Zr3Ag2AuAl3 (P-62m) / r2SCAN / density ρ: 7.594 g/cm^3 / avg. NN distance r_NN: 2.761 Å / cell length a: 7.500 Å / unit cell dimension c: 3.444 Å / average distance from the Ag site to its 9 nearest neighbors: 2.854 Å